Simulation summary

Calculations on Se in place of Si at the interface of NiSi2(001) on Si(001) (1.69×10¹⁴ per cm²) with DFT-HSE06 (remark: a lone dopant may differ; an idealized interface; the same calculation in r2SCAN failed its lab check) yield a relative energy when substituting for Si in the bulk-like region of Si (main interface site = 0) of 0.67 eV, a solute energy relative to the main interface site (Si site, third atomic layer on the Si side) of 0.35 eV, a ΔE_site (Si-substitutional, at interface, main interface site = 0) of 0.27 eV, an energy at the Si site in the second atomic layer of NiSi2 relative to the main interface site of 0.00 eV and an energy difference ΔE (Si site in the bulk-like region of NiSi2 minus main interfacial site) of 0.77 eV.